Simulation summary

compound; symmetry; method; remark; energy of formation [eV/atom]; experiment
Cu₂Pd₃Sr; P6/mmm; PET-OMat-S (machine-learned potential); -; -0.4; -
C₂Si₂TaTi₃; Pmm2; OFR2; doubtful: it includes the strain energy of another functional's geometry; -0.4; -
Ge₃H₃O₆Y; R3m; vdW-DF-cx; doubtful: it includes the strain energy of another functional's geometry; -1.5; -
Y2O3; Pbcn; SevenNet-0 (machine-learned potential); -; -3.5; Y2O3 (C-type, Ia-3): formation enthalpy = -1905 kJ/mol
HfO₈P₂Sr; P3̄m1; PBEsol; -; -2.9; -
Ge₂IrPtSi₂; R3̄m; r2SCAN; -; -0.4; -
Ge₃Sn₂Te₅; R3̄m; PET-OMat-S (machine-learned potential); -; -0.2; -
PdTe; Fm3̄m; MS2; -; -0.3; PdTe (P63/mmc): formation enthalpy = -39 kJ/mol, or -0.2 eV/atom (298 K)
NbSe₇TeW₃; P3m1; OFR2; doubtful: it includes the strain energy of another functional's geometry; -0.6; -
BeFeSi; I4mm; r2SCAN; -; -0.3; -
KNaNb₂Se₆; Cmm2; MACE-MPA-0 (machine-learned potential); -; -0.8; -
GeZr; F4̄3m; LAK; doubtful: it includes the strain energy of another functional's geometry; 0.2; -